DFT results

When La<sub>2</sub>Ta<sub>2</sub>O<sub>5</sub>Se<sub>2</sub> (#139) is calculated with r2SCAN, the ρλ figure of merit along the worst transport axis is 165 ×10⁻¹⁶ Ω m² and the spin polarization P of the electric current is 41 %. When La<sub>2</sub>Pd<sub>3</sub>Si (#69) is calculated with r2SCAN, the average Bader volume per La atom is 22.0 Å3, the average Bader volume per Pd atom is 24.1 Å3 and the average Bader volume per Si atom is 19.2 Å3. When Y<sub>3</sub>Rh<sub>2</sub>Ir (#123) is calculated with r2SCAN, the normalized volume derivative of the magnetic moment, (V/M)(dM/dV) is 4.34 and the K is 123 GPa. When C<sub>9</sub>H<sub>16</sub>O<sub>4</sub> (#2) is calculated with HSE06, the computed direct band gap is 5.66 eV and the computed band gap in the presence of spin-orbit coupling is 5.66 eV. When thallium silver manganese bromide (Tl2AgMnBr6) (R-3) is calculated with r²SCAN+U+rVV10, the μ<sub>0M</sub> is 0.16 T and the spin polarization P at the Fermi energy is 100 %. When CsCa<sub>2</sub>Br<sub>5</sub> (#71) is calculated with r²SCAN+rVV10 shifted to the HSE06 gap, the static refractive index n(0) is 1.80, the electronic part of the relative permittivity (ε<sub>el</sub>) is 3.23, the index of refraction at 589 nm is 1.83, the Δn(λ → ∞) is 0.021, the Δn at 589 nm is 0.024 and the reciprocal dispersive power is 36. When RbNiScCl<sub>6</sub> (#149) is calculated with r²SCAN+U+rVV10, the ΔE<sub>hull</sub> is 35 meV/atom and the calculated density is 2.64 g/cc. We ran r2SCAN on SrScIn (#194) and found that its zz component of the Sr electric-field-gradient tensor in its principal axis system is -0.60 ×10²¹ V/m², its EFG asymmetry (Sr) is 0.00, its unsigned quadrupole coupling constant (QCC) of Sr is 4.46 MHz, its Sr NQR frequency ν<sub>NQR</sub> (highest line) is 0.743 MHz, its zz component of the Sc electric-field-gradient tensor in its principal axis system is 2.95 ×10²¹ V/m² and its EFG asymmetry (Sc) is 0.00. When P<sub>2</sub>TeSe<sub>6</sub> (#146) is calculated with r²SCAN+rVV10, the electron DOS effective mass is 5.6 m_0, the CB effective density of states at 300 K is 3.4e+20 cm^-3, the splitting between the lowest and second-lowest conduction bands is 0.16 eV, the hole eff. mass is 1.7 m_0, the hole DOS effective mass is 5.8 m_0 and the effective density of states in the valence band at 300 K is 3.5e+20 cm^-3. We ran r2SCAN on LuNpO<sub>4</sub> (#166) and found that its electron DOS effective mass is 5.4 m_0, its CB effective density of states at 300 K is 3.2e+20 cm^-3, its gap to the next-higher conduction band in the same spin channel is 0.06 eV, its E<sub>CBM</sub>(opposite spin) − E<sub>CBM</sub> is 0.58 eV, its hole eff. mass is 2.1 m_0 and its hole DOS effective mass is 1.4 m_0. We ran r2SCAN on Mg<sub>3</sub>Ni (#136) and found that its zz component of the Ni electric-field-gradient tensor in its principal axis system is -1.50 ×10²¹ V/m², its EFG asymmetry (Ni) is 0.19, its unsigned quadrupole coupling constant (QCC) of Ni is 5.87 MHz and its Ni NQR frequency ν<sub>NQR</sub> (highest line) is 2.95 MHz. We ran r2SCAN on Ag<sub>2</sub>GaAl<sub>6</sub> (#71) and found that its reflectivity (450 nm) is 83 %, its reflectivity (550 nm) is 81 %, its reflectivity (633 nm) is 81 % and its reflectivity (650 nm) is 81 %.